Simulation summary

Q: What does DFT-HSE06 give for Al_Ge substitutional impurity at the NiGe(001)∥Ge(001) interface (1.03 x 10^14 cm^-2) (remark: the contact is strongly strained; this method puts another site lower; an idealized interface; the same calculation in r2SCAN failed its lab check)?
A: The solute segregation energy ΔE_seg referenced to a bulk-like site in Ge is -0.93 eV, the energy to transfer the dopant from the NiGe interior to the interface is -0.03 eV and the transfer energy from bulk Ge to bulk NiGe is -0.90 eV.

Q: What does DFT-r2SCAN give for Si impurity on the In site at the Au(001)/InP(001) interface (0.72 x 10^14 cm^-2) (remark: a nearly equal site gives another shift; the reference site may not be converged; an idealized interface; this method failed its lab check on Si and Ge)?
A: The energy to transfer the dopant from the InP interior to the interface is -0.66 eV.

Q: What does DFT-r2SCAN give for O on an interstitial site at the C54-TiSi2(111)/Si(001) interface (0.56 x 10^14 cm^-2) (remark: an idealized interface; this method failed its lab check)?
A: The solute segregation energy ΔE_seg referenced to a bulk-like site in Si is -0.70 eV, the interface segregation energy relative to bulk C54-TiSi2 is -2.35 eV and the change in n-type Schottky barrier height (doped − undoped) is 0.00 eV.

Q: What does DFT-r2SCAN give for NiSi2(111) contact to Si(111) in the type-B epitaxial orientation, with selenium substituted for silicon at the interface (0.49 x 10^14 cm^-2) (remark: an idealized interface; this method failed its lab check)?
A: The solute segregation energy ΔE_seg referenced to a bulk-like site in Si is -1.13 eV, the energy to transfer the dopant from the NiSi2 interior to the interface is -1.33 eV and the change in n-type Schottky barrier height (doped − undoped) is -0.09 eV.

Q: What does DFT-HSE06 give for interstitially incorporated H at the boundary between C49-TiSi2(131) and the Si(111) substrate (1.3 x 10^14 cm^-2) (remark: an idealized interface; the same calculation in r2SCAN failed its lab check)?
A: The solute segregation energy ΔE_seg referenced to a bulk-like site in Si is -1.78 eV, the segregation energy E_seg referenced to C49-TiSi2 bulk (negative = favors interface) is -1.24 eV, the ΔE_partition (Si → C49-TiSi2) is -0.54 eV and the change in n-type Schottky barrier height (doped − undoped) is -0.04 eV.

Q: What does DFT-r2SCAN give for H as an interstitial at the interface of SiO2 on Si(001), abrupt model (0.84×10¹⁴ per cm²) (remark: another sort of site lies lower; a nearly equal site gives another shift; an idealized interface; this method failed its lab check)?
A: The solute segregation energy ΔE_seg referenced to a bulk-like site in Si is -0.08 eV and the electron potential energy step due to the dopant, SiO2 side minus Si side is -0.20 eV.

Task: estimate the DFT-r2SCAN result for Se segregated on the Si site at the C49-TiSi2(010)/Si(001) contact interface (0.84 x 10^14 cm^-2) (remark: the contact is strongly strained; the reference site may not be converged; an idealized interface; this method failed its lab check).
Answer: solute segregation energy ΔE_seg referenced to a bulk-like site in Si -2.91 eV and segregation energy E_seg referenced to C49-TiSi2 bulk (negative = favors interface) -2.62 eV

Q: What does DFT-r2SCAN give for substitutional Sb on Ge or Si sites at the Si0.5Ge0.5/Si(001) interface (1.69 x 10^14 cm^-2) (remark: the alloy is an ordered stand-in)?
A: The solute segregation energy ΔE_seg referenced to a bulk-like site in Si is 0.01 eV, the energy to transfer the dopant from the Si0.5Ge0.5 interior to the interface is -0.06 eV and the transfer energy from bulk Si to bulk Si0.5Ge0.5 is 0.06 eV.

Q: What does DFT-HSE06 give for O as an interstitial at the interface of TiGe2(010) on Ge(001) (1.24×10¹⁴ per cm²) (remark: another sort of site lies lower; the contact is strongly strained; an idealized interface; the same calculation in r2SCAN failed its lab check)?
A: The solute segregation energy ΔE_seg referenced to a bulk-like site in Ge is -2.05 eV, the energy to transfer the dopant from the TiGe2 interior to the interface is -1.99 eV and the transfer energy from bulk Ge to bulk TiGe2 is -0.06 eV.

Q: What does DFT-r2SCAN give for TiSi(111) film on Si(001) substrate, Pt on the Ti site at the interface (1.12 x 10^14 cm^-2) (remark: another sort of site lies lower; a nearly equal site gives another shift; an idealized interface; this method failed its lab check)?
A: The energy to transfer the dopant from the TiSi interior to the interface is -1.11 eV and the change in n-type Schottky barrier height (doped − undoped) is -0.05 eV.

Q: What does DFT-r2SCAN give for interfacial La occupying the Ti site in the C54-TiSi2(111)/Si(001) contact (1.12 x 10^14 cm^-2) (remark: a lone dopant may differ; an idealized interface; this method failed its lab check)?
A: The interface segregation energy relative to bulk C54-TiSi2 is -4.57 eV and the change in n-type Schottky barrier height (doped − undoped) is -0.08 eV.

Q: What does DFT-r2SCAN give for an interstitial fluorine impurity at the film-substrate interface of Si0.5Ge0.5 on Si(110) (1.19 x 10^14 cm^-2) (remark: the alloy is an ordered stand-in)?
A: The solute segregation energy ΔE_seg referenced to a bulk-like site in Si is -0.05 eV, the energy to transfer the dopant from the Si0.5Ge0.5 interior to the interface is 0.01 eV and the transfer energy from bulk Si to bulk Si0.5Ge0.5 is -0.06 eV.

Task: estimate the DFT-r2SCAN result for Sn impurity on the Ge site at the Al(001)/Ge(001) interface (1.55 x 10^14 cm^-2) (remark: an idealized interface; this method failed its lab check).
Answer: solute segregation energy ΔE_seg referenced to a bulk-like site in Ge -0.20 eV and change in n-type Schottky barrier height (doped − undoped) -0.01 eV

Q: What does DFT-r2SCAN give for MoSi2(001) film on Si(110) substrate, Pt on the Mo site at the interface (0.8 x 10^14 cm^-2) (remark: the contact is strongly strained; an idealized interface; this method failed its lab check)?
A: The energy to transfer the dopant from the MoSi2 interior to the interface is -1.04 eV.

Q: What does DFT-r2SCAN give for the Si0.5Ge0.5/Ge(001) heterojunction with an interfacial Ge or Si atom replaced by S (1.55 x 10^14 cm^-2) (remark: the alloy is an ordered stand-in)?
A: The solute segregation energy ΔE_seg referenced to a bulk-like site in Ge is -0.26 eV, the energy to transfer the dopant from the Si0.5Ge0.5 interior to the interface is 0.03 eV and the transfer energy from bulk Ge to bulk Si0.5Ge0.5 is -0.29 eV.

Q: What does DFT-r2SCAN give for C impurity on a mixed (Ge,Si) site at the interface between Ti5Si3(0001) and Si0.5Ge0.5(111) (0.63 x 10^14 cm^-2) (remark: another sort of site lies lower; the contact is strongly strained; an idealized interface; this method failed its lab check)?
A: The energy to transfer the dopant from the Si0.5Ge0.5 interior to the interface is -2.78 eV and the energy to transfer the dopant from the Ti5Si3 interior to the interface is -3.49 eV.

Task: estimate the DFT-HSE06 result for As_N at the AlN/GaN(0001) interface (2.85 x 10^14 cm^-2).
Answer: energy to transfer the dopant from the GaN interior to the interface 0.00 eV, energy to transfer the dopant from the AlN interior to the interface -1.44 eV and impurity transfer energy from bulk GaN to bulk AlN 1.44 eV

Task: estimate the DFT-r2SCAN result for an interstitial fluorine impurity at the film-substrate interface of GeO2 on Ge(001) (1.55 x 10^14 cm^-2) (remark: a nearly equal site gives another shift; a lone dopant may differ; an idealized interface; this method failed its lab check).
Answer: solute segregation energy ΔE_seg referenced to a bulk-like site in Ge -0.94 eV

Task: estimate the DFT-HSE06 result for the Cd-on-Al or Cd-on-Ga substitutional defect at the interface of AlAs on (001) GaAs (1.56 x 10^14 cm^-2).
Answer: energy to transfer the dopant from the GaAs interior to the interface 0.03 eV, energy to transfer the dopant from the AlAs interior to the interface -0.07 eV and impurity transfer energy from bulk GaAs to bulk AlAs 0.10 eV

Task: estimate the DFT-r2SCAN result for Sb_Si substitutional impurity at the PtSi(001)∥Si(001) interface (0.84 x 10^14 cm^-2) (remark: the reference site may not be converged; an idealized interface; this method failed its lab check).
Answer: solute segregation energy ΔE_seg referenced to a bulk-like site in Si -1.09 eV, energy to transfer the dopant from the PtSi interior to the interface -1.74 eV and transfer energy from bulk Si to bulk PtSi 0.65 eV

Task: estimate the DFT-HSE06 result for Te impurity on a mixed (Ge,Si) site at the interface between NiSi0.5Ge0.5(010) and Si0.5Ge0.5(001) (1.62 x 10^14 cm^-2) (remark: a nearly equal site gives another shift; a lone dopant may differ; an idealized interface; the same calculation in r2SCAN failed its lab check).
Answer: energy to transfer the dopant from the NiSi0.5Ge0.5 interior to the interface -0.56 eV, impurity transfer energy from bulk Si0.5Ge0.5 to bulk NiSi0.5Ge0.5 -0.63 eV and change in n-type Schottky barrier height (doped − undoped) -0.38 eV

Q: What does DFT-r2SCAN give for Y in place of Ti at the interface of C54-TiSi2(010) on Si(001) (0.67×10¹⁴ per cm²) (remark: the contact is strongly strained; an idealized interface; this method failed its lab check)?
A: The interface segregation energy relative to bulk C54-TiSi2 is -1.65 eV.

Q: What does DFT-HSE06 give for Y substituting for Ti at the interface between C49-TiSi2(010) and Si0.5Ge0.5(001) (1.62 x 10^14 cm^-2) (remark: an idealized interface; the same calculation in r2SCAN failed its lab check)?
A: The segregation energy E_seg referenced to C49-TiSi2 bulk (negative = favors interface) is -1.44 eV and the change in n-type Schottky barrier height (doped − undoped) is -0.06 eV.

Task: estimate the DFT-HSE06 result for B_Si at the A-type CoSi2/Si(111) interface (1.95 x 10^14 cm^-2) (remark: another sort of site lies lower; a nearly equal site gives another shift; the contact is strongly strained; the reference site may not be converged; a lone dopant may differ; an idealized interface; the same calculation in r2SCAN failed its lab check).
Answer: solute segregation energy ΔE_seg referenced to a bulk-like site in Si -0.59 eV, energy to transfer the dopant from the CoSi2 interior to the interface -0.84 eV and transfer energy from bulk Si to bulk CoSi2 0.25 eV

Task: estimate the DFT-r2SCAN result for MoSi2(110) film on Si(001) substrate, Ti on the Mo site at the interface (1.12 x 10^14 cm^-2) (remark: another sort of site lies lower; an idealized interface; this method failed its lab check).
Answer: energy to transfer the dopant from the MoSi2 interior to the interface -0.38 eV and change in n-type Schottky barrier height (doped − undoped) -0.04 eV

Q: What does DFT-r2SCAN give for Sb-doped Ti5Si3(10-11)/Si(001) interface (Sb on Si site) (1.69 x 10^14 cm^-2) (remark: the contact is strongly strained; an idealized interface; this method failed its lab check)?
A: The solute segregation energy ΔE_seg referenced to a bulk-like site in Si is -0.64 eV, the energy to transfer the dopant from the Ti5Si3 interior to the interface is -0.47 eV and the transfer energy from bulk Si to bulk Ti5Si3 is -0.17 eV.

Q: What does DFT-r2SCAN give for Li_i at the Si/Si0.75Ge0.25(001) heterointerface (1.66 x 10^14 cm^-2) (remark: the alloy is an ordered stand-in)?
A: The energy to transfer the dopant from the Si0.75Ge0.25 interior to the interface is 0.00 eV, the solute segregation energy ΔE_seg referenced to a bulk-like site in Si is -0.05 eV and the partitioning energy (bulk Si minus bulk Si0.75Ge0.25) is 0.06 eV.

Q: What does DFT-r2SCAN give for S-doped PtSi(110)/Si(111) interface (S on Si site) (1.3 x 10^14 cm^-2) (remark: another sort of site lies lower; an idealized interface; this method failed its lab check)?
A: The solute segregation energy ΔE_seg referenced to a bulk-like site in Si is -2.13 eV, the energy to transfer the dopant from the PtSi interior to the interface is -2.48 eV, the transfer energy from bulk Si to bulk PtSi is 0.35 eV and the change in n-type Schottky barrier height (doped − undoped) is -0.08 eV.

Task: estimate the DFT-r2SCAN result for P-doped NiSi(212)/Si(001) interface (P on Si site) (1.69 x 10^14 cm^-2) (remark: a nearly equal site gives another shift; the contact is strongly strained; the reference site may not be converged; an idealized interface; this method failed its lab check).
Answer: solute segregation energy ΔE_seg referenced to a bulk-like site in Si -0.76 eV, energy to transfer the dopant from the NiSi interior to the interface -0.61 eV and transfer energy from bulk Si to bulk NiSi -0.15 eV

Task: estimate the DFT-r2SCAN result for the S-on-Ge or S-on-Si substitutional defect at the interface of SiO2 on (001) Si0.75Ge0.25 (0.83 x 10^14 cm^-2) (remark: another sort of site lies lower; an idealized interface; this method failed its lab check).
Answer: energy to transfer the dopant from the Si0.75Ge0.25 interior to the interface -0.43 eV and dopant-induced potential step at the SiO2/Si0.75Ge0.25 interface (positive when SiO2 bands rise relative to Si0.75Ge0.25) -0.31 eV

Q: What does DFT-HSE06 give for Sb-doped TiSi(001)/Si(111) interface (Sb on Si site) (1.95 x 10^14 cm^-2) (remark: the contact is strongly strained; an idealized interface; the same calculation in r2SCAN failed its lab check)?
A: The solute segregation energy ΔE_seg referenced to a bulk-like site in Si is -1.01 eV, the energy to transfer the dopant from the TiSi interior to the interface is -1.06 eV and the transfer energy from bulk Si to bulk TiSi is 0.05 eV.

Q: What does DFT-r2SCAN give for an interstitial copper impurity at the film-substrate interface of GaP on Si(001) (0.84 x 10^14 cm^-2)?
A: The solute segregation energy ΔE_seg referenced to a bulk-like site in Si is 0.00 eV and the energy to transfer the dopant from the GaP interior to the interface is -0.77 eV.